Simulation summary

Q: What does PET-OMat-S (machine-learned potential) give for Na₃CaYSe₄ (P4̄3m)?
A: The cell volume per atom is 31.4 Å3/atom.

Task: estimate the DFT (LDA) result for a 2D sheet of MoS₂ (in-plane strain: +1.5%, biaxial).
Answer: electron effective mass 0.41 m_0